## Nb3Cu12AsTe16 (I-43m)
HSEsol results
V/N: 26.3 Å³/atom

## Y2SiS (Cmcm)
DFT-r2SCAN results
calculated band gap Eg: 0.00 eV

## V3NbC2 (Imma)
DFT-r2SCAN results
ΔHf: -0.48 eV per atom

## Ti3VO8 (C222)
r²SCAN+U+rVV10 results
remark: the magnetic order is undecided
maximum local magnetic moment: 0.77 μB
saturation magnetisation μ_0M_s: 0.09 T
energy gain of the FM state over the most stable alternative spin configuration: 0.0 meV per magnetic atom

## CoSi4 (I4/mmm)
DFT-r2SCAN results
ΔHf: -0.11 eV per atom

## DyNi2B2C (I4/mmm)
DFT-r2SCAN results
ΔHf: -0.57 eV per atom

## La3Pd2Cu3 (Cmcm), (001) surface
RPA, on RPBE's structures results
E_ads(H) from the RPA: -0.62 eV

## ScNiZn (Cmcm), (001) surface, no spin
DFT-r2SCAN results
surface energy per unit area: 1.64 J/m²

## Tl3Sr5 (I4/mcm)
r²SCAN+rVV10 results
maximum local magnetic moment: 0.19 μB
saturation magnetisation μ_0M_s: 0.00 T
Fermi-level spin polarization magnitude: 0.00 %
energy gain of the FM state over the most stable alternative spin configuration: -8 meV per magnetic atom

## Ga3Cu2Tb (P6/mmm)
DFT-r2SCAN results
mass density: 8.50 g/cc
decomposition energy ΔEd (compound minus competing phases): 44 meV/atom
density of states at the Fermi energy: 0.25 per eV per atom

## Ga4Ni2Lu3 (P-6), (10-10) surface plane, non-spin-polarized
DFT-r2SCAN results
surface energy per unit area: 1.55 J/m²

## Zn3Dy5 (I4/mcm), (213) surface plane
DFT-r2SCAN results
surface energy per unit area: 1.17 J/m²

## Ru48Mo16O (P3m1), non-spin-polarized
DFT-r2SCAN results
mass density: 11.73 g/cc
cohesion energy: 6.01 eV per atom
density of states at the Fermi energy: 0.898 per eV per atom

## Ga6Sr5O14 (P2_1/c), Si_Ga
a hydrogen-like model (on r²SCAN's band mass) results
remark: a hydrogen-like estimate
depth of the donor charge transition level from the CBM: 0.04 eV
deepest defect level measured from the nearest band edge: 0.04 eV

## MgFe(CO3)2 (R-3), neutral Fe vacancy
r²SCAN+U results
change in total supercell magnetisation on introducing a vacancy: 4 μB

## Cd31ReO16Te16 (C2)
DFT-r2SCAN results
mass density: 6.53 g/cc
decomposition energy ΔEd (compound minus competing phases): 175 meV/atom
cohesion energy: 2.65 eV per atom
density of states at the Fermi energy: 0.05 per eV per atom

## Nb3TiC4 (Cmmm), (201) surface plane
PET-MAD results
adsorption energy of intact H2O from a machine-learned potential, with geometries optimized by the same potential: -0.61 eV

## diamond cubic Si (Fd-3m)
evGW0 results
calculated band gap Eg: 1.37 eV
expt.: band gap = 1.1 eV (bulk)

## L21 AlZrPd2
DFT-r2SCAN results
net spin moment: 0.00 μ_B/atom

## DyCrO4 (I41/amd)
DFT-HSE06 results
mass density: 5.89 g/cc
decomposition energy ΔEd (compound minus competing phases): -12 meV/atom

## BaY15Pt16P16 (Fmm2)
DFT-r2SCAN results
net spin moment: 0.00 μ_B/atom

## α-SrCN2, (011) surface plane
r²SCAN+rVV10 results
surface energy per unit area: 0.54 J/m²

## rhombohedral GaLaO3 (R-3c)
DD-r²SCANH with spin-orbit coupling results
difference between the lowest direct and fundamental band gaps (E_dir − Eg) in DD-r2SCANH: 0.12 eV

## Bi7Cu16NbO32 (C2)
r²SCAN+U results
remark: the magnetic order is undecided
maximum local magnetic moment: 0.65 μB
saturation magnetisation μ_0M_s: 0.00 T
energy gain of the FM state over the most stable alternative spin configuration: -5 meV per magnetic atom